First-principles data

Sc₃NiSi₃ (space group C2/m)
functional: DFT-r2SCAN
nearest-neighbour Ni–Si distance: 2.29 Å
d_NN(Si–Si): 2.43 Å
nearest-neighbour Sc–Si distance: 2.73 Å